Si(100) 2×1 with both atoms of every dimer bearing one H, etch step (*Si)2(*SiH)SiF + HF(g) → (*Si)(*SiH)SiF2 + *SiH (HF breaking the Si-Si back bond), simulation cell with a 1.18 nm² cross-section parallel to the surface
functional: r2SCAN+rVV10
ΔZPE of activation from the adsorbed state: -0.14 eV
zero-point energy correction to the transition-state energy, relative to the separated reactants: -0.07 eV
ΔZPE_ads (before reaction): 0.07 eV
ΔE_ZPE for the reaction, from isolated reactants to product: 0.02 eV

hydroxylated α-cristobalite SiO2(101) with 4.9 single silanols per nm², reaction O-H* + ZrCp(NMe2)3 → O-Zr(C5H5)(NMe2)2* + HNMe2 (first ligand exchange), cell cross-section 1.63 nm² parallel to the surface
functional: r2SCAN+rVV10
remark: the saddle covers only a later part of the step
ZPE correction to Ea (initial state of the path as reference): 0.01 eV
zero-point energy correction to the transition-state energy relative to the separated reactants: 0.10 eV